Fe2Ge, thin film exposing the (110) face, ca. 11 Å thick, outermost iron exchanged for cobalt by DFT-LDA → net magnetic moment μ 1.22 μ_B/atom
GaRh5Mg2B2 (space group P4/mbm) by LDA (VWN) → density of states N(E) averaged over approximately EF ± 0.4 eV 0.290 states/eV per atom
ScYCS (space group P63mc), silicon on the carbon site (SiC), 1 out of 8 by MS1 (remark: doubtful: it includes the strain energy of another functional's geometry) → energy of substitution 1.46 eV
MoTi (space group Pm-3m) by EAM (force field) → mixing energy relative to Mo and Ti in the Im-3m structure 40.75 meV/atom
MnFe2Ni2 (space group P4/mmm) by MEAM (force field) (remark: doubtful: it relaxed to a cell whose proportions differ from the given one's by over 8%) → bulk modulus B0 168 GPa
Ir11TaNb4 (space group P4/mmm), dopant pair: middle by r2SCAN meta-GGA → unit-cell edge length a 7.883 Å, lattice parameter c 7.772 Å, d_min(Ta–Ta) 3.886 Å
AlCd2AgO4 (space group I-42m), (100) surface, d_slab = 12.6 Å by HSE12s (remark: doubtful: this k-mesh is coarse for a metal) → ionization energy 7.69 eV
GaCoLa3S7 (space group P63), neutral copper interstitial (Cu(i)), 24-atom simulation cell by HSE06 hybrid DFT → greatest distance moved by any host atom 0.381 Å
NiIr2 (space group Immm), (100) surface, d_slab = 12.1 Å by rev-vdW-DF2 → electron work function 5.25 eV
Au4W (space group I4/m) by EAM (force field) → volume 17.4 Å3/atom
Zn2PbCs2S4 (space group C2/m) by HSE03+SOC → calculated energy gap 1.96 eV
Ir6Zr2B (space group Fm-3m), (111) surface, d_slab = 9.3 Å by GGA-PBEsol → density of states N(E) averaged over approximately EF ± 0.2 eV 0.376 states/eV per atom